Simulation summary

crystal & space group & system & method & remark & surface formation energy [J/m^2] \\
\hline
GaMnV(100) & I4mm, #107 & film 11.8 angstroms in thickness & DFT (PBEsol) & doubtful & 2.5 \\
SnCd$_4$S$_5$(001) & I4/mmm, #139 & film 13.6 angstroms in thickness & DFT (r2SCAN) & - & 0.5 \\
Al$_3$Pt$_2$Sr$_2$(001) & C2/m, #12 & film 19.4 angstroms in thickness & DFT (LDA) & doubtful: it includes the strain energy of another functional's geometry & 1.3 \\
Co$_6$Nb$_6$Ta(10$\bar{1}$1) & R$\bar{3}$m, #166 & film 4.2 angstroms in thickness & PET-OMat-S (machine-learned potential) & - & 2.6 \\
Ti6CoCu & I4/mmm & (100) surface, 10.5 Å film & DFT (r2SCAN) & - & 1.9 \\
LaPtInGa2 & P4/nmm & (100) surface, 4.4 Å film & PET-MAD-S 1.6 (machine-learned potential) & - & 1.0 \\
Al$_2$MnV(110) & F$\bar{4}$3m, #216 & film 8.3 angstroms in thickness & SevenNet-0 (machine-learned potential) & - & 1.6 \\
VFr$_2$OF$_5$(100) & I4mm, #107 & film 12.7 angstroms in thickness & DFT (PBEsol) & doubtful: the cell isn't fully relaxed & 0.1 \\
Sn$_2$CaK$_2$S$_4$(010) & C2/m, #12 & film 4.0 angstroms in thickness & r2SCAN+rVV10 & - & 0.4 \\
Sn$_2$Ca$_6$O(111) & Fm$\bar{3}$m, #225 & film 22.5 angstroms in thickness & SevenNet-l3i5+D3(BJ) (machine-learned potential) & - & 0.6 \\
MoNb$_5$(010) & Cmmm, #65 & film 13.7 angstroms in thickness & DFT (PBEsol) & - & 2.4 \\
PdSr$_2$(001) & Pnma, #62 & film 19.3 angstroms in thickness & DFT (LDA) & doubtful: it includes the strain energy of another functional's geometry & 0.8 \\
Cu$_2$SrSiS$_4$(100) & I$\bar{4}$2m, #121 & film 15.3 angstroms in thickness & DFT (PBEsol) & - & 0.4 \\
RuMnScSi$_2$(100) & I$\bar{4}$m2, #119 & film 3.9 angstroms in thickness & DFT (r2SCAN) & - & 1.9 \\
InAlSb2 & R3m & (11-20) surface, 4.5 Å film & PET-OMat-S+D3(BJ) (machine-learned potential) & - & 0.5 \\
Ca$_4$Sr$_8$Ba(100) & I4/m, #87 & film 14.8 angstroms in thickness & hybrid DFT (HSE06) & doubtful: it includes the strain energy of another functional's geometry & 0.4 \\